Formula, Space group, Case, Theory, Remark, ⁷⁵As isotropic hfcc [MHz], ⁷⁵As anisotropic HFCC (A∥ − A_iso)/2 [MHz]
zinc-blende GaAs, F-43m, "Zn on Ga's site next to a vacancy of As, charge +1, spin 1/2, about Cs symmetry, nucleus: As with 4 Ga at 2.45 to 2.46 Å, 6.19 Å from the atom with the most spin", DD-PBE0 on HSE06 geometries, this charge is never the stable one; the isotropic part lacks core polarization, 26.8, 4.38
C, Fd-3m, "As on C's site next to interstitial C, charge +2, spin 1/2, about Cs symmetry, nucleus: As with 4 C at 1.78 to 1.82 Å, part of the defect, 2.35 Å from the atom with the most spin", DFT-HSE06, the isotropic part lacks core polarization; in a test radical the isotropic part was over 25% off the all-electron value, -42.6, -4.32
4H-SiC, P6_3mc, "Si_C-As_Si associate, 4H polytype, charge 0, spin 1/2, on the hexagonal site of C and the quasi-cubic site of Si, about Cs symmetry, nucleus: As with 3 C at 1.97 to 1.98 Å and 1 Si at 2.21 Å, part of the defect and with the most spin", PBEsol on HSE06 geometries, this charge is never the stable one; the isotropic part lacks core polarization; in a test radical the isotropic part was over 25% off the all-electron value, 1200, 24.3
tetragonal GeO2, -, "As_Ge center, charge 0, spin 1/2, about D2h symmetry, nucleus: As with 6 O at 1.93 to 1.96 Å, part of the defect and with the most spin", r2SCAN on HSE06 geometries, this charge is never the stable one; the isotropic part lacks core polarization; in a test radical the isotropic part was over 25% off the all-electron value, 7325, -3.49
alpha-quartz SiO2, -, "Sn_Si-As_Si associate, charge 0, spin 1/2, about C1 symmetry, nucleus: As with 4 O at 1.74 to 1.83 Å, part of the defect and with the most spin", PBEsol on HSE06 geometries, this charge is never the stable one; the isotropic part lacks core polarization; in a test radical the isotropic part was over 25% off the all-electron value, 3896, 78.3